First-principles data

[r2SCAN] Sr8ZnAg in Cmmm: polycrystalline shear wave velocity = 1.723 km/s, Debye temperature (elastic) = 160.4 K